DFT results

the dissociation of adsorbed CH₃CCH₂ into adsorbed CH₂CCH₂ and H on Mo/N-terminated β-Mo₂N(001) was studied in harmonic transition-state theory on rev-vdW-DF2 (remark: this method missed its lab check on barriers), where its log10(kf/s⁻¹) at 200 °C equals 11.4, its log10(kf/s⁻¹) at 300 °C equals 11.7, its log10(kf/s⁻¹) at 400 °C equals 12.0 and its common logarithm of the rate constant of the back reaction in s⁻¹ per site, at 300 °C and unit coverages equals 6.7.
Within harmonic transition-state theory on optB88-vdW//rev-vdW-DF2, the reaction SiI3OCH3* → CH3O* + SiI3* on Si-terminated TaSi2(10-12) (remark: the same calculation in rev-vdW-DF2 missed its lab check on barriers; the path may rise further; only an estimate, as no saddle converged; further bonds break past the saddle) is found to have a log10(kf/s⁻¹) at 200 °C of 8.3, a log10(kf/s⁻¹) at 300 °C of 8.9, a log10(kf/s⁻¹) at 400 °C of 9.4, a common logarithm of the rate constant of the back reaction in s⁻¹ per site, at 300 °C and unit coverages of -1.7 and a base-10 logarithm of the reactive sticking coefficient at 300 °C of -2.8.